Relaxed structures from a DFT study of the etch step *Ga + *OH + HCl(g) → *Ga-Cl + H2O(g) (HCl turning OH into H2O, with its Cl going to Ga) on amorphous InGaZnO4 with 6.9 OH per nm²

They can include metastable forms and reference structures, such as a clean host or a free molecule. Learned potentials proposed many of the starting structures, and made any amorphous part.

A slab (ClGa12H13In12O54Zn12), relaxed in r2SCAN+rVV10 with the first 49 atoms held:
104
Lattice="10.829 0 0 0.3179 10.7511 0 0 0 27.5" pbc="T T F"
H 6.159 1.301 6.038
H 9.985 6.903 6
O 6.706 1.677 6.732
H 1.831 8.44 6.737
O 10.09 6.826 6.95
O 8.868 9.608 7.05
H 6.772 5.285 7.134
O 2.513 8.651 7.381
H 3.297 10.146 7.561
Zn 3.717 7.121 7.902
Zn 6.086 3.032 8.03
O 6.423 4.947 7.963
O 2.601 5.678 8.016
In 7.698 0.346 8.124
Zn 0.766 6.134 8.088
Ga 9.493 8.29 8.071
O 3.888 10.652 8.162
O 5.386 7.717 8.442
O 4.489 2.702 9.114
O 0.259 7.92 9.051
O 1.716 3.176 9.243
Zn 1.709 9.127 9.236
Ga 4.83 9.322 9.173
O 7.258 2.042 9.269
In 2.622 1.39 9.402
H 9.552 5.044 9.396
O 10.501 5.272 9.447
O 6.345 10.305 9.376
O 8.415 7.617 9.45
In 3.377 4.463 9.578
In 6.727 6.307 9.645
O 9.246 10.389 9.787
O 0.994 0.127 9.881
O 3.435 8.629 10.243
In 5.629 1.426 10.6
O 8.09 4.944 10.619
O 4.987 5.459 10.582
Ga 10.218 0.599 10.681
O 9.913 2.411 10.734
Zn 8.079 2.971 10.749
In 10.23 7.105 10.838
In 7.68 9.351 10.783
In 0.573 3.853 10.89
O 3.678 0.929 11.12
O 2.184 5.177 11.183
Zn 4.381 7.154 11.381
O 6.287 7.765 11.385
O 6.467 2.804 11.964
Zn 2.419 8.977 11.968
O 0.563 8.505 11.884
O 6.579 0.074 11.969
O 1.542 2.358 12.113
O 10.399 5.538 12.211
Zn 5.674 4.575 12.29
Ga 8.679 4.976 12.438
O 9.969 0.342 12.523
O 8.762 8.321 12.451
Ga 2.898 1.193 12.864
O 3.304 7.318 12.906
Ga 7.112 7.542 13.08
Ga 10.277 9.338 13.089
O 8.908 3.291 13.188
O 7.182 5.716 13.213
In 2.311 5.426 13.279
O 3.05 10.108 13.323
In 10.759 2.177 13.442
In 6.543 1.266 13.59
O 4.267 4.606 13.661
O 4.454 1.654 13.876
O 6.002 8.484 14.202
Zn 4.092 8.618 14.153
O 1.639 1.338 14.451
O 0.977 4.063 14.522
Ga 4.741 3.24 14.766
O 1.327 6.592 14.824
O 10.808 9.61 14.834
O 7.474 0.018 15.004
O 6.608 2.934 15.008
Ga 8.407 3.352 14.996
Zn 1.883 10.296 15.183
H 1.855 7.283 15.277
O 9.747 2.114 15.437
O 9.135 4.937 15.506
O 8.364 7.911 15.5
Ga 7.055 9.193 15.541
Zn 9.247 0.316 15.743
Ga 0.214 5.354 15.739
O 2.898 8.688 15.732
In 1.512 2.565 16.09
O 3.626 3.176 16.27
Zn 10.272 8.415 16.257
Ga 8.481 6.353 16.506
H 3.35 8.783 16.578
H 3.735 3.905 16.891
O 10.299 6.665 16.949
O 1.395 0.676 16.997
O 0.97 4.283 17.179
Cl 5.946 9.278 17.422
O 9.933 10.037 17.358
O 7.106 5.896 17.545
H 0.646 0.439 17.559
H 6.596 6.674 17.795
H 0.5 4.337 18.016
H 9.249 9.977 18.032
